According to r²SCAN, harmonic, Hf5 Ir1 Sb2 (I4/mcm) has a lowest zone-centre optical mode frequency calculated with r2SCAN (negative if imaginary) of -50 1/cm, a highest Γ-point phonon frequency without LO-TO splitting (r2SCAN) of 216 1/cm, a lowest phonon frequency at cell-doubling wave vectors from r2SCAN (negative values denote imaginary modes) of -38 1/cm, a largest-magnitude imaginary frequency in the r2SCAN phonon spectrum (shown as negative, 0 if none) of -50 1/cm and a highest r2SCAN phonon frequency of 216 1/cm.